Formula & Space group & System & Method & Remark & Result \\
\hline
Ga4B2As5Sb & P3m1 & neutral v_B defect (site 1 of 2), 36 atoms per supercell & MS-PBEl & doubtful: the moment doesn't fit the electron count, so bands are partly filled on this k-mesh & theoretical gap between filled and empty levels 0.000 eV \\
Sr2GeO4 & P21/c & Pd_Ge defect, site fraction 1/4 & MN12-SX & - & theoretical gap between filled and empty levels 2.201 eV \\
Mg2SiO4 & P-3m1 & Sb_Si defect, site fraction 1/6 & DD-r2SCANH & - & theoretical gap between filled and empty levels 3.496 eV; net spin moment of the cell 1 μB; largest spin moment on one atom 0.285 μB \\
Ga4NP3 & P3m1 & neutral P_N defect, 32 atoms per supercell & GGA-PBEsol & - & theoretical gap between filled and empty levels 0.000 eV \\
ordered InP0.5Sb0.5 & P3m1 & neutral v_Sb defect (site 1 of 3), 36 atoms per supercell & HSE & - & theoretical gap between filled and empty levels 0.000 eV \\
ordered Ga0.625Al0.375P0.375As0.625 & P3m1 & Si_Ga defect (site 1 of 5), site fraction 1/15 & LDA & - & theoretical gap between filled and empty levels 0.000 eV \\
AgP2BiS6 & P-1 & As_S defect (site 2 of 6), site fraction 1/24 & HSE & - & theoretical gap between filled and empty levels 1.248 eV; net spin moment of the cell 1 μB; largest spin moment on one atom 0.330 μB \\
As4Se3 & R-3m & - & r2SCAN+D3(BJ) & doubtful: the k-points may have missed a band edge, or a crossing of bands & theoretical gap between filled and empty levels 0.084 eV \\